akimotoite (MgSiO$_3$) (R$\bar{3}$) by r2SCAN → G 134 GPa, E-modulus 333 GPa; vs observed: shear modulus 132 GPa (akimotoite); MgSiO3 (phase not stated): Young's modulus 90 GPa (ceramic)
Li4TaNb3O12 (R3), Sn on Ta's site by r2SCAN, against HSE06's band edges → donor energy level below the bottom of the conduction band 4.14 eV, acceptor energy level E$_A$ measured from the top of the valence band 1.18 eV, trap depth of the deepest defect level, relative to the nearest band edge 1.18 eV, defect PL peak position 2.56 eV, defect capture barrier E$_b$ (classical) 1.27 eV
Sr$_3$PdAs$_2$ (Pnma), N interstitial defect ($\mathrm{N_{i}}$) by the study of a defect (r2SCAN+rVV10, against HSE06's band edges) → defect formation energy at mid-gap under the most favorable growth conditions 1.09 eV, midgap interstitial formation energy E$_{form}$ relative to the elemental phase 0.06 eV
SrIn$_2$P$_2$ (P6$_3$/mmc) by r2SCAN+rVV10 → E$_f$ -0.8 eV per atom
BaCaSn$_2$ (Pmmn), (001) slab by r2SCAN → work function 1.6 eV
Cu$_2$BeSiTe$_4$ (I$\bar{4}$2m) by the study of doping limits (r2SCAN, against HSE06's band edges) → E$_{CBM}$ − E$_{pin}$ for n-type doping 0.69 eV, p-type doping limit above the VBM -0.25 eV, doping limit (lesser of n-type and p-type) -0.25 eV
GaCrO3 (R-3) by r2SCAN+U → crystallographic density D$_x$ 5.81 g/cm3, ΔE vs. competing phases 13 meV/atom
LaZn$_{11}$ (I4$_1$/amd), temperature: 1200 by PET-MAD, by classical dynamics at 300 K → linear thermal expansivity at room temperature by molecular dynamics using a universal machine-learned force field 21.8 ×10⁻⁶ K⁻¹
CrSi2-type TaGe$_2$ by r2SCAN → elongation of the equilibrium crystal shape 1.12, flatness of the equilibrium crystal habit 1, relative area of the most exposed facet family in the Wulff construction 48.7 %, Wulff-averaged surface energy 1.49 J m-2, E$_{form}$ (5 nm NP) -0.011 eV per atom, Wadell sphericity of the Wulff polyhedron 0.96
Cd$_2$Si$_2$AsP$_3$ (C2), start: r²SCAN by GW (G₀W₀@r2SCAN) → computed electronic band gap 2.0 eV
YZr$_2$N$_3$ (P$\bar{3}$m1) by r2SCAN → net magnetic moment μ 0.0 μB per atom
ScMnSi (P-62m), (11-21) surface by PET-MAD → machine learning force field (MLFF) energy of nondissociative CH$_4$ adsorption at MLFF-relaxed geometries -0.43 eV
AgInSiSe$_4$ (I$\bar{4}$), (121) slab by r2SCAN+rVV10 → γ$_{surf}$ 0.5 J m-2
B20 CoGe (P2$_1$3) by r2SCAN → volume per atom 12 Å³ per atom
Sr$_8$P$_5$F (P1) by r2SCAN+rVV10 → crystallographic density D$_x$ 3.70 g/cm3, ΔE vs. competing phases 36 meV/atom, atomization energy per atom 4.01 eV per atom
La2Ni4CuGe3 (P4mm), (112) surface by r2SCAN → γ$_{surf}$ 1.2 J m-2